With transition-state theory with Eckart tunneling on ωB97M-V//ωB97X-D3(BJ), we obtain for the gas-phase reaction HN(CH3)2 + SiH(NH2)3 → H2 + Si(NH2)3(N(CH3)2) (second reactant: a molecular model of a hydride on nitride; surface modeled: silicon nitride) (remark: not checked against measurements) a log10 of the reaction probability per collision (100 °C, high-pressure limit) of -20.9, a log10 of the reaction probability per collision (200 °C, high-pressure limit) of -18.0, a log10 of the reaction probability per collision (300 °C, high-pressure limit) of -16.0 and a log10 of the reaction probability per collision (400 °C, high-pressure limit) of -14.5.

With transition-state theory on r²SCAN+rVV10, we obtain for the reaction MoO2Cl2 → MoO2Cl* + Cl* at a full inhibitor layer of hexamethyldisilazane (bound by SiMe3(NHSiMe3) → SiC3H10N* + SiC3H9*; 1.3 per nm²), less one molecule per cell, on bare Mo(110) surface (supercell area 1.54 nm², p_gas = 10 Pa) (remark: not checked against measurements; an upper limit; with estimated vibrations) a log10 of the reaction probability per collision (400 °C) of 0.0.

Calculations on the reaction O-H* + MoOCl4 → O-MoOCl3* + HCl on hydroxylated m-ZrO2(-111) with 4.5 bridging OH/nm² (supercell area 1.33 nm², p_gas = 10 Pa) with transition-state theory on rev-vdW-DF2//r²SCAN+rVV10 (remark: this method missed its lab check on sticking probabilities; a lower path may exist) yield a log10 of the reaction probability per collision (250 °C) of 0.0.

Calculations on the silyl-transfer reaction Nb(CH3)3Cl2 + Si2H6 → Nb(SiH3)(CH3)3Cl + SiH3Cl in the gas phase with transition-state theory with Eckart tunneling on ωB97M-V//ωB97X-D3(BJ) (remark: not checked against measurements) yield a log10 of the reaction probability per collision (100 °C, high-pressure limit) of -29.9, a log10 of the reaction probability per collision (200 °C, high-pressure limit) of -24.9, a log10 of the reaction probability per collision (300 °C, high-pressure limit) of -21.6 and a log10 of the reaction probability per collision (400 °C, high-pressure limit) of -19.3.

Calculations on the gas-phase proton-transfer reaction Pt(CH2CHCH2)2 + HCOOH → Pt(CH2CHCH2)(HCOO) + CH3CHCH2 with transition-state theory with Eckart tunneling on ωB97M-V//ωB97X-D3(BJ) (remark: this method missed its lab check on rates; part of the path wasn't followed, so the barrier may be higher) yield a log10 of the reaction probability per collision (100 °C, high-pressure limit) of -12.6, a log10 of the reaction probability per collision (200 °C, high-pressure limit) of -11.2, a log10 of the reaction probability per collision (300 °C, high-pressure limit) of -10.1 and a log10 of the reaction probability per collision (400 °C, high-pressure limit) of -9.4.

Calculations on the reaction RuO4 → RuO4* (in which the surface's Si-N bond parts) on amorphous Si3N4 with 4.3 NH2 and 4.3 NH per nm² (1.16 nm² cell, gas at 10 Pa) with transition-state theory on HSE06-D3(BJ)//r²SCAN+rVV10 (remark: r2SCAN+rVV10 missed its lab check on sticking probabilities; an unconfirmed saddle; its edge-sharing tetrahedra may be unusually reactive; one patch of a glass that a learned potential made; the slab has a lower form; with estimated vibrations) yield a log10 of the reaction probability per collision (250 °C) of -10.7.

With transition-state theory with Eckart tunneling on ωB97M-V//ωB97X-D3(BJ), we obtain for the gas-phase ligand exchange TaF5 + SiH3N(CH3)2 → Ta(N(CH3)2)F4 + SiH3F (remark: not checked against measurements; overstated, as the saddle lies below the reactants) a log10 of the reaction probability per collision (100 °C, high-pressure limit) of -2.6, a log10 of the reaction probability per collision (200 °C, high-pressure limit) of -3.3, a log10 of the reaction probability per collision (300 °C, high-pressure limit) of -3.8 and a log10 of the reaction probability per collision (400 °C, high-pressure limit) of -4.1.

Calculations on the reaction Hf(NO3)4 → HfN3O10* + NO2* (in which further bonds part too) on bare (001) face of TiSi2 in the C54 structure (Strukturbericht notation) (supercell area 1.57 nm², p_gas = 10 Pa) with transition-state theory on optB88-vdW//r²SCAN+rVV10 (remark: r2SCAN+rVV10 missed its lab check on sticking probabilities; a lower, reacted state exists; an upper limit; no saddle was found; the slab has a lower form) yield a log10 of the reaction probability per collision (250 °C) of 0.0.